| Formula | Symmetry | Case | Method | Result |
|---|---|---|---|---|
| CdBeS2 | I-42d | at T = 300 K | r2SCAN | frequency at which the normalised accumulated lattice thermal conductivity reaches 50% 38 cm⁻¹; frequency at which the normalised accumulated lattice thermal conductivity reaches 90% 89 cm⁻¹ |
| monazite-type LaVO4 | - | electrons | HSE06+SOC | Seebeck coefficient α for a doping density of 1e+18/cm³ at 900 K -839 uV/K; Seebeck coefficient α for a doping density of 1e+19/cm³ at 900 K -641 uV/K; Seebeck coefficient α for a doping density of 1e+20/cm³ at 900 K -442 uV/K; Seebeck coefficient α for a doping density of 1e+21/cm³ at 900 K -244 uV/K |
| ScSeS | C2/m | holes | HSE06+SOC | maximum PF/τ at 300 K with a Seebeck coefficient of at least 100 μV/K in magnitude 24 ×10¹⁰ W/(m K² s) |
| CuIrSiS4 | Imma | electrons | r2SCAN+SOC | Seebeck coefficient α for a doping density of 1e+18/cm³ at 900 K -613 uV/K; Seebeck coefficient α for a doping density of 1e+19/cm³ at 900 K -419 uV/K; Seebeck coefficient α for a doping density of 1e+20/cm³ at 900 K -247 uV/K; Seebeck coefficient α for a doping density of 1e+21/cm³ at 900 K -132 uV/K |